First-principles data

At the r²SCAN level, the Li(Mg) defect in Y3Mg4Sr (P4/mmm) (1/16 substitution) shows a density of states N(E) averaged over approximately EF ± 0.4 eV of 0.939 states/eV per atom.

According to r2SCAN+D3(BJ)-ATM, the neutral Nb(Rh) defect (site 1 of 4) in Rh7Nb3 (P-1) (supercell size: 30 atoms) has a density of states N(E) averaged over approximately EF ± 0.4 eV of 0.681 states/eV per atom.

According to PBEsol, Ru2BiLaO6 (Imm2) has a density of states N(E) averaged over approximately EF ± 0.4 eV of 0.676 states/eV per atom, a near-EF spin polarization of -24.20 % and a highest spin magnetic moment among all atomic sites of 0.441 Bohr magnetons.

At the HISS level, CoIr3La2Si4 (P-4m2) shows a density of states N(E) averaged over approximately EF ± 0.4 eV of 0.249 states/eV per atom.

At the HSE06 level, the Si(B) defect in ScBaB2O6 (R-3) (1/8 substitution) shows a density of states N(E) averaged over approximately EF ± 0.4 eV of 0.311 states/eV per atom.

According to r²SCAN, the neutral V(Au) defect in CuAuMg4 (I422) (supercell size: 48 atoms) has a density of states N(E) averaged over approximately EF ± 0.4 eV of 0.351 states/eV per atom.

According to PBEsol, BaH2Cu3V2O10 (C2/m) (remark: not the ground state) has a density of states N(E) averaged over approximately EF ± 0.4 eV of 0.260 states/eV per atom, a near-EF spin polarization of -44.43 % and a highest spin magnetic moment among all atomic sites of 0.628 Bohr magnetons.

At the HISS level, a neutral S interstitial in Y6As5S (C2/m) (36-atom cell) shows a density of states N(E) averaged over approximately EF ± 0.4 eV of 0.102 states/eV per atom.

At the r2SCAN+rVV10 level, AlCuY (P-62m) shows a density of states N(E) averaged over approximately EF ± 0.4 eV of 0.501 states/eV per atom.

According to MVS, the Si(Ge) defect in Co2MnGe (P4/mmm) (dopant: Si, 25%) has a density of states N(E) averaged over approximately EF ± 0.4 eV of 0.668 states/eV per atom, a near-EF spin polarization of -16.23 %, a total spin magnetic moment of the cell of 21.29 Bohr magnetons and a highest spin magnetic moment among all atomic sites of 3.302 Bohr magnetons.

At the r2SCAN+D3(BJ)-ATM level, the neutral V(O) defect in Sn2Ti2Sc2O (I4/mmm) (supercell size: 35 atoms) shows a density of states N(E) averaged over approximately EF ± 0.4 eV of 0.871 states/eV per atom.

According to PBEsol, the neutral Li(i) defect in ScBaP2O8 (P-3m1) (supercell size: 36 atoms) has a density of states N(E) averaged over approximately EF ± 0.4 eV of 0.618 states/eV per atom.

At the LDA level, ordered Hf0.5Ti0.5Te (P-62m) shows a density of states N(E) averaged over approximately EF ± 0.4 eV of 0.434 states/eV per atom.

At the PBEsol+SOC level, NiCo2Nb (R-3m) shows a density of states N(E) averaged over approximately EF ± 0.4 eV of 0.833 states/eV per atom, a highest spin magnetic moment among all atomic sites of 0.244 Bohr magnetons and a largest absolute orbital contribution to an atom's magnetic moment of 0.009 Bohr magnetons.

According to BLYP, In4Cu15 (P4/mmm) has a density of states N(E) averaged over approximately EF ± 0.4 eV of 0.308 states/eV per atom.

According to HSE06, Rh2NpGe2 (I4/mmm) has a density of states N(E) averaged over approximately EF ± 0.4 eV of 0.331 states/eV per atom, a near-EF spin polarization of 5.97 % and a highest spin magnetic moment among all atomic sites of 3.878 Bohr magnetons.

At the SCAN+rVV10 level, Ni8Ru (I4/mmm) shows a density of states N(E) averaged over approximately EF ± 0.4 eV of 0.954 states/eV per atom, a near-EF spin polarization of -55.18 % and a highest spin magnetic moment among all atomic sites of 1.638 Bohr magnetons.

According to HSE06, the neutral Ge(Hf) defect in Hf2GeSb (P6_3/mmc) (supercell size: 32 atoms) has a density of states N(E) averaged over approximately EF ± 0.4 eV of 0.363 states/eV per atom.

At the PBEsol level, Al3CoTa2 (P6_3/mmc) shows a density of states N(E) averaged over approximately EF ± 0.4 eV of 0.684 states/eV per atom, a shear modulus (VRH average) of 119.5 GPa, an E_VRH of 294.5 GPa, a C11 of 333.2 GPa, a C12 of 92.13 GPa and a C13 of 116.6 GPa.

According to v2-sregTM, K substituting for Ti in C54 TiSi2 (12.5% K) has a density of states N(E) averaged over approximately EF ± 0.4 eV of 0.421 states/eV per atom.

At the r2SCAN+SOC level, the N(C) defect (site 2 of 7) in NbHf5TiC7 (Cm) (1/21 substitution) shows a density of states N(E) averaged over approximately EF ± 0.4 eV of 0.187 states/eV per atom.

At the PBEsol level, Y2AuZn (P4/mmm) shows a density of states N(E) averaged over approximately EF ± 0.4 eV of 0.732 states/eV per atom.

At the PBEsol level, the neutral V(Pt) defect (next to 4 Ga and 8 Pt) in GaPt6Nb (P4/mmm) (supercell size: 32 atoms) shows a density of states N(E) averaged over approximately EF ± 0.4 eV of 0.458 states/eV per atom.

At the PBEsol level, the neutral V(Ag) defect (site 2 of 2) in Ag3Pd12Rh (P4/mmm) (supercell size: 32 atoms) shows a density of states N(E) averaged over approximately EF ± 0.4 eV of 1.275 states/eV per atom, a near-EF spin polarization of -4.89 %, a total spin magnetic moment of the cell of 4.281 Bohr magnetons and a highest spin magnetic moment among all atomic sites of 0.847 Bohr magnetons.

According to HSE06, the neutral V(Ag) defect in Cu2Ag (I4/mmm) (supercell size: 27 atoms) has a density of states N(E) averaged over approximately EF ± 0.4 eV of 0.235 states/eV per atom.

According to PBEsol, Fe substituting for Pd in Pd2AuCu3 (P4/mmm) (1 in 8) has a density of states N(E) averaged over approximately EF ± 0.4 eV of 0.464 states/eV per atom, a near-EF spin polarization of -36.75 %, a total spin magnetic moment of the cell of 3.304 Bohr magnetons and a highest spin magnetic moment among all atomic sites of 3.013 Bohr magnetons.

At the rev-vdW-DF2 level, the neutral Ge(Si) defect in Ni2La2GeSi (P4mm) (supercell size: 24 atoms) shows a density of states N(E) averaged over approximately EF ± 0.4 eV of 0.845 states/eV per atom.

According to r²SCAN, Y3VPd12 (P4/mmm) has a density of states N(E) averaged over approximately EF ± 0.4 eV of 0.480 states/eV per atom.

At the HSE06 level, a neutral Li interstitial in NbW3Se5Te3 (P3m1) (36-atom cell) shows a density of states N(E) averaged over approximately EF ± 0.4 eV of 0.229 states/eV per atom.

At the r²SCAN level, the Bi(Sn) defect in SnAuAs (P3m1) (1/9 substitution) shows a density of states N(E) averaged over approximately EF ± 0.4 eV of 0.472 states/eV per atom.

According to PBEsol, Ag2Au4Ca (I4/mmm) has a density of states N(E) averaged over approximately EF ± 0.4 eV of 0.338 states/eV per atom.

At the revTPSS level, TiNb2SiC4 (P3m1) shows a density of states N(E) averaged over approximately EF ± 0.4 eV of 0.442 states/eV per atom.